* Zr-site B in amorphous Zr₄₁Si₁₁N₄₈, sample mean, one value per site: PBEsol on r²SCAN geometries (remark: not checked against measurements; a learned potential made the glass; some hops differ from the host atom's; some hops don't start from their lowest state; sites were chosen for an easy hop of the host's atom) impurity–vacancy binding energy with a neighboring V_Zr (positive values mean attraction) -0.04 eV, ΔQ relative to Zr self-diffusion (ΔEm − Eb, vacancy mechanism, Eb > 0 for attraction) -0.87 eV